The (100) surface plane of PbZrO$_3$ (lead(II) zirconate) (P2$_1$/c, no. 14) (13.9-Å-thick slab) was studied in GGA-PBEsol, where its electron affinity equals 2.40 eV.
Within GGA-PBEsol, the (11-20) surface of CsAcSSe (R3m) (4.5 Å film) is found to have an electron affinity of 2.11 eV.
Cd2 P4 Si1 Sn1(100) (I$\bar{4}$, no. 82) (8.6-Å-thick slab) was studied in GGA-PBEsol, where its electron affinity equals 4.19 eV.
A sheet of NaAlP2Se6 (C2) (3 layers) was studied in DFT-LDA, where its electron affinity equals 4.33 eV.
Cd4 Se1 Te4 Zn1(11$\bar{2}$0) (R3m, no. 160) (8.9-Å-thick slab) was studied in r²SCAN, where its electron affinity equals 3.81 eV.
Fr2 Rb1 Sb1(0001) (P6$_3$/mmc, no. 194) (18.0-Å-thick slab) was studied in r²SCAN, where its electron affinity equals 1.55 eV.
Bi2 Na1 O6 Ru1(001) (P2$_1$/c, no. 14) (16.0-Å-thick slab) was studied in HISS (remark: not the ground state; doubtful: this k-mesh is coarse for a metal), where its electron affinity equals 3.56 eV.
Within DFT-LDA, Cd1 Hg2 Se5 Zn2(100) (I$\bar{4}$m2, no. 119) (8.3-Å-thick slab) is found to have an electron affinity of 4.60 eV.